Computed values

Crystal, Symmetry, System, Theory, Remark, Result
LiGaZrSn2Ta2O13, C222_1, -, DFT-HSE06, -, formation energy -2.47 eV per atom
RuB2, Pmmn, (110) surface, DFT-r2SCAN, -, adsorption energy of H by r2SCAN -0.58 eV; adsorption energy of S by r2SCAN -1.97 eV; adsorption energy of H less that of S by r2SCAN 1.40 eV
LiAlSi2P4, I-4, -, DFT-HSE06, -, calculated least direct gap 1.94 eV
Sc3O2Se2, R-3m, -, DFT-r2SCAN, -, shear modulus 66 GPa; Young's modulus 166 GPa
TlHg3TiTa3O14, R-3m, -, r2SCAN+rVV10, -, magnetic moment 0.00 μB per atom
Sc2NiAs, Amm2, -, DFT-r2SCAN, -, shear modulus 66 GPa; Young's modulus 164 GPa
SiAs4Te7(10-13) surface, P-3m1, -, RPBE, -, adsorption energy of H by RPBE -0.30 eV
Sr6Cr2Ge3WO18, P-3m1, -, DFT-r2SCAN, -, largest atomic moment 2.29 μB; magnetisation 0.00 T; lead of parallel spins over the best other order -25 meV per magnetic atom
CaRu2Ge2, I4/mmm, -, DFT-r2SCAN, -, density 7.13 g/cm³; energy above competing phases -78 meV/atom; cohesive energy 5.05 eV/atom; states at Fermi level 0.38 per eV per atom
GdCu3Al4O12, Im-3, -, r2SCAN+U, the magnetic order is undecided, magnetic moment 0.35 μB per atom
KHf2S4, P2_1/m, -, DFT-r2SCAN, -, energy above competing phases -27 meV/atom; states at Fermi level 0.32 per eV per atom
HgSn11(C2O4)12, C2, -, DFT-HSE06, -, calculated band gap 2.85 eV
NaPdF3, Pnma, -, DFT-HSE06, -, calculated band gap 3.11 eV
Hf2Pb, P6_3/mmc, -, DFT-r2SCAN, -, formation energy -0.05 eV per atom
Mg2V2O7, C2/c, -, DFT-r2SCAN, -, magnetic moment 0.00 μB per atom
Na2Li2Mg2Sn6B9N9Se16, P-6m2, -, r2SCAN+rVV10, -, density 4.42 g/cm³; energy above competing phases 26 meV/atom; cohesive energy 4.78 eV/atom